| Formula | Symmetry | Theory | Remark | net magnetic moment μ [μ_B/atom] |
|---|---|---|---|---|
| LiTaNi2Sb2 | R3m | GGA-PBEsol | - | 0.00 |
| TiTaP | Pnma, #62 | GGA-PBE | - | 0.00 |
| NaCl-type ThC | - | r²SCAN | - | 0.00 |
| FeGeO₃(OH) | Pmn2₁, #31 | r2SCAN+U | - | 0.00 |
| Lu₂Cr₁₅Al₂ | R3̄m, #166 | GGA-PBE | - | 0.00 |
| HfV₂Sn | Fm3̄m, #225 | r²SCAN | - | 0.00 |
| Ti2PTe2 | P-3m1 | r2SCAN+D4 | - | 0.00 |
| Ni2In-type SrF₂ | - | r²SCAN | - | 0.00 |
| AsF₃ | P6₃, #173 | r2SCAN+D4 | - | 0.00 |
| CsAuTe | Cmcm, #63 | GGA-PBE | - | 0.00 |
| TlAu₃S₂ | R3̄m, #166 | r2SCAN+rVV10 | - | 0.00 |
| rhombohedral BaTiO₃ | - | r2SCAN+rVV10 | - | 0.00 |
| YNiSb | F-43m | r2SCAN+rVV10 | - | 0.00 |
| Y₂TcS₄ | Cmc2₁, #36 | r2SCAN+rVV10 | the magnetic order is undecided | 0.00 |
| Cs₂RbLaF₆ | P2₁/c, #14 | GGA-PBE | - | 0.00 |
| TaRu | P4/mmm, #123 | r²SCAN | - | 0.00 |
| β-PbO2 | P42/mnm | r²SCAN | - | 0.00 |
| Mn₂Pd₂Al | I4/mmm, #139 | r²SCAN | - | 0.00 |
| Fe₃CoB₂ | Pma2, #28 | r²SCAN | - | 1.40 |
| Al₂SnTe₄ | C2/c, #15 | r²SCAN | - | 0.00 |
| BPO₄ | Cc, #9 | HSE | - | 0.00 |
| Na₂Sr₂OTe₂ | I4/mmm, #139 | r2SCAN+rVV10 | - | 0.00 |
| CdMnOF₂ | Cc, #9 | r2SCAN+U | - | 0.00 |
| FeGaF₆ | Imma, #74 | PBE+U | - | 0.00 |
| Cu2ZrBr6 | P-3 | optB86b-vdW | - | 0.00 |
| LiMnSiO₄ | Imma, #74 | r²SCAN | - | 0.00 |
| LaMnSb2 | P4/nmm | r²SCAN | the magnetic order is undecided | 0.00 |
| Zr₆Ta₃Mo₂C₉ | C2/m, #12 | r²SCAN | - | 0.00 |
| HgGeB2O6 | I212121 | GGA-PBE | - | 0.00 |
| SrCuAs | P6₃/mmc, #194 | HSE | - | 0.00 |
| RbCa2Ta3O10 | P4/mmm | r2SCAN+rVV10 | - | 0.00 |
| Ti₃TaNb₃Mo | R3m, #160 | r2SCAN+rVV10 | - | 0.00 |